First-principles data

compound  symmetry  case  method  remark  result
gallium nitride (GaN)  -  Li_Ga-F_N complex, charge 0, Cs symmetry, local vibrational mode: the 2nd highest of 6, mostly of atoms other than the defect's Li and F  HSE06 at r2SCAN's lattice  may lie within the host's longitudinal optical band  harmonic wavenumber (72-site cell, one k-point) 764 cm-1
amorphous InGaZnO4  -  O atom (bonded to 2 In and 1 Ga; 2.58 Å from the defect) at interstitial H (charge +1; as a hydroxyl; nearest metals In at 2.5 Å, Zn at 2.5 Å, Zn at 2.5 Å, Ga at 2.8 Å and Zn at 3.1 Å)  DFT (r2SCAN)  not checked against measurements; a learned potential made the glass; without the cell's charged background, about 0.2 eV higher per unit of positive charge; with the core hole its sign may differ  initial-state O 1s binding-energy shift (relative to its element's mean in the defect-free film) -0.19 eV; initial-state O 1s binding-energy shift (relative to the same atom without the defect) 0.14 eV
amorphous In-Ga mixed oxide with a molar In-to-Ga ratio of 1:2  -  O atom (bonded to 3 Ga at 1.88 to 1.92 Å), defect-free, melt-quenched sample 5  r2SCAN with semicore states  such values missed their lab check; a learned potential made the glass  quadrupole coupling C_Q of ¹⁷O 7.17 MHz
MFM capacitor at 0 V (ferroelectric: Pca21 HfO₂ (001), both electrodes: Si-terminated NiSi₂ (001))  -  monodomain ferroelectric 8 cation layers thick, NiSi₂ (CaF2 structure) constrained to its in-plane lattice, abrupt interfaces, polarization with respect to Fm-3m fluorite  PBEsol with a finer k-mesh on r2SCAN+rVV10 geometries  the same calculation in r2SCAN+rVV10 missed its lab check; the electrode is strained by up to 6.7%; an electrode reconstructed; includes any change in the interface's bonding  change in the electron barrier on polarization switching (pointing away from the electrode minus toward it) 0.14 eV
amorphous In-Ga mixed oxide with a molar In-to-Ga ratio of 1:5  -  O atom (of a hydroxyl; neighbours Ga at 1.84 Å (which has 4 O), Ga at 1.89 Å (5 O); H at 1.027 Å; 1.03 Å from the defect) at interstitial H (charge +1; as a hydroxyl; nearest metals Ga at 2.3 Å, Ga at 2.5 Å, In at 2.8 Å, Ga at 2.8 Å and In at 3.3 Å), spectral broadening 1 eV, measured ZnO peak used as the energy calibration standard  LAK with a full core hole on r2SCAN geometries  such values missed their lab check; a learned potential made the glass; includes a lasting rearrangement of the glass  onset of the O K-edge absorption (where the cross-section reaches 0.25 Mb) 533.41 eV; centroid of the O K-edge absorption (over 528 to 548 eV) 539.96 eV; peak energy of the O K-edge absorption (1st of 2 peaks) 535.8 eV; peak energy of the O K-edge absorption (2nd of 2 peaks) 539.7 eV
ordered Mg₀.₇₅Cd₀.₂₅Te  P4̄3m, No. 215  Siᵢ, alloy with ordered site occupancies  r2SCAN+rVV10 with HSE06 band edges  a lower state may be missing; spin-orbit coupling matters here, and is left out; the host's gap may be too narrow  transition level above valence band (+2/+1) 1.25 eV; transition level below conduction band (+2/+1) 1.51 eV; transition level above valence band (+1/0) 1.49 eV; transition level below conduction band (+1/0) 1.26 eV; transition level above valence band (0/-1) 2.40 eV; transition level below conduction band (0/-1) 0.35 eV
niobium boride (NbB₂)  P6/mmm, No. 191  zinc diffusing interstitially  DFT (r2SCAN)  -  magnetic moment of Zn (in the lowest state) 0 μB; relaxation volume (in the lowest state) 19.6 Å³; shortest Zn-B distance (in the lowest state) 1.98 Å
TS for inward diffusion of N at Si-terminated ZrSi₂(021)  -  axes c < a < b, the most weakly bound atom of an adsorbed layer of 4.9 N atoms/nm² (3 per cell), with the others left on the surface, between its most stable site on the surface and that up to 2.58 Å deep  rev-vdW-DF2  the highest saddle may be that of a move along the surface  vibrational frequency of N in the fixed host (lower of two modes across the path) 453 cm⁻¹; vibrational frequency of N in the fixed host (higher of two modes across the path) 570 cm⁻¹
the reaction SiH2I2* → SiHI2* + H* on Si-terminated NbSi2(10-12) precovered with 7.8 CH3O per nm²  -  1.53 nm² cell  rev-vdW-DF2  the barrier may be too high, as the path starts above the reactants' lowest state; the surface itself rearranges; the layer rearranges into a higher form than its reference, and a lower one may exist; the barrier may be too low, as DFT didn't follow the whole path  Si-H distance in the transition state (breaking bond) 1.89 Å; magnitude of the transition state's imaginary frequency (rigid slab) 503 cm-1; net Bader charge on the adsorbate in the transition state -0.62 e; zero-point correction to the forward barrier -0.13 eV
Co(CO)₄ on Al/Co-terminated CoAl(110) at an initial Al adatom coverage of 14.3 × 10¹⁴ cm⁻²  -  0.91 nm² surface supercell  rev-vdW-DF2  this method missed its lab check on clean surfaces  adsorption energy (negative if bound) -2.50 eV
hafnium nitride (HfN)  Fm3̄m, No. 225  isolated [100] nanowire with a diameter of 1.02 nm, made, 32 atoms per unit cell, composition Hf₁₆N₁₆  DFT (r2SCAN)  -  density of states at the Fermi level 0.503 states/(eV atom)
clean m-HfO₂(1̄11)  -  Si atom (in C2H6ClSi; bonded to 2 C and Cl, and to O of the surface) of reacted SiMe2Cl2 (split into C2H6ClSi (on Hf and O) and Cl (on Hf)), coverage 0.76 × 10¹⁴ cm⁻²  r2SCAN on r2SCAN+rVV10 geometries  other products may be lower  Bader charge of Si (ground state) 2.90 e; Bader charge of Si (with the core hole, counting its charge) 2.26 e; adsorbate's gain of Bader electrons with the core hole (which overstates the charge transfer) 0.29
clean β-Ga₂O₃(010) slab  -  surface Ga atom (bonded to 3 O, and to Cl of the adsorbate; 0.1 Å above the adsorbate-free surface's top heavy atom; Ga-O 1.81 to 1.91 Å, Ga-adsorbate Cl 2.22 Å) beside reacted ZrCl4 (split into Cl3Zr (on Ga and O) and Cl (on Ga)), coverage 0.73 × 10¹⁴ cm⁻²  PBEsol ΔSCF on r2SCAN+rVV10 geometries  its lab check passed, but had no case like this; the surface is metastable, as it has a lower form; other products may be lower  core-level Ga 2p3/2 binding-energy shift (relative to the substrate's own line) 0.67 eV
V_O + F near the interface of o-Hf₀.₅Zr₀.₅O₂(100) on amorphous SiO₂  -  in orthorhombic Hf₀.₅Zr₀.₅O₂, 1.8 Å from interface 1  hybrid DFT (HSE06)  one site in one model; not checked against measurements  binding energy (positive if bound) relative to a free F atom (charge +1 before and after) 6.89 eV; binding energy (positive if bound) relative to a free F atom (charge 0 before and after) 5.80 eV; binding energy (positive if bound) relative to a free F atom (charge -1 before and after) 5.43 eV; binding energy (positive if bound) relative to a free F atom (Fermi level at the CBM of orthorhombic Hf0.5Zr0.5O2) 4.95 eV
(0001)-oriented graphite  -  recoil ejection of C from the surface, 0 K, 1.30 nm² cell, outermost C kicked outward along the normal, 3 C-C bonds to the surface  DFT (r2SCAN)  this method missed its lab check on differences between elements' cohesive energies  frozen-atom removal energy (to take neutral C far away with every atom frozen) 16.14 eV
Ru(0001) with a quarter monolayer of atomic oxygen adsorbed at hcp hollows in a (2×2) arrangement  -  surface Ru atom (bonded to O and 9 Ru, and to Mo of the adsorbate; 1.3 Å below the adsorbate-free surface's top heavy atom) beside intact adsorbed Mo(NtBu)2(NMe2)2, coverage 0.57 × 10¹⁴ cm⁻²  PBEsol ΔSCF on r2SCAN+rVV10 geometries  its lab check passed, but had no case like this  core-level Ru 3d5/2 binding energy (from the Fermi level, calibrated to one measured line) 279.79 eV; core-level Ru 3d5/2 binding-energy shift (relative to the substrate's own line) -0.21 eV